Calculated properties

perovskite compound CaTiO3, (001) film clamped to the lattice of SrRuO3, space group Pmn21, pseudocubic axes a ≤ b, single domain at 0 K and fixed strain / r2SCAN+rVV10 with PBEsol's Born charges and ε∞ (remark: this method missed its lab check; the cell is polar, so this may be a frozen ferroelectric's response; r2SCAN+rVV10 overestimates undoped CaTiO3's permittivity) / static relative permittivity ε_r (lowest principal value): 40.5 / intermediate principal value of the static permittivity tensor: 61.2 / largest principal static dielectric constant: 63.0
Ruddlesden-Popper Sr5Ti4O13, stress-free, space group Ccc2, the ideal Ruddlesden-Popper cell's axes a ≤ b, single domain at 0 K and fixed strain / DFT (PBEsol) (remark: the same calculation in r2SCAN+rVV10 missed its lab check; a very soft mode makes the permittivity uncertain along one axis; functionals disagree over twofold along one direction; functionals disagree on whether it's polar; the soft mode is very sensitive to the pseudopotentials; the cell is polar, so this may be a frozen ferroelectric's response) / static relative permittivity ε_r (lowest principal value): 51.2 / intermediate principal value of the static permittivity tensor: 780 / largest principal static dielectric constant: 1990
MgO:Be (rock salt, 1 Be_Mg in 16 f.u.), (001) film at -1% biaxial strain, space group Cm, pseudocubic axes a ≤ b, single domain at 0 K and fixed strain / DFT (PBEsol) (remark: the same calculation in r2SCAN+rVV10 missed its lab check; r2SCAN+rVV10 misses the rise in permittivity seen in real (Be,Mg)O films) / static relative permittivity ε_r (lowest principal value): 9.56 / intermediate principal value of the static permittivity tensor: 10.1 / largest principal static dielectric constant: 11.6
RP-type layered perovskite Sr4Ti3O10, (001) film at +1% biaxial strain, space group Fmm2, the ideal Ruddlesden-Popper cell's axes a ≤ b, single domain at 0 K and fixed strain / DFT (PBEsol) (remark: the same calculation in r2SCAN+rVV10 missed its lab check; functionals disagree on whether it's polar; the cell is polar, so this may be a frozen ferroelectric's response; its symmetry isn't settled) / static relative permittivity ε_r (lowest principal value): 35.1 / intermediate principal value of the static permittivity tensor: 172 / largest principal static dielectric constant: 333